Computed values

| Crystal | Case | Functional | Remark | Quadrupole coupling C_Q of ⁶⁷Zn [MHz] |
|---|---|---|---|---|
| amorphous Ga-Zn oxide (Ga:Zn = 1:5) | Zn atom (bonded to 4 O at 1.94 to 2.01 Å), defect-free, quenched sample 1 | HSE06 on r2SCAN geometries | such values missed their lab check; a learned potential made the glass | 21.8 |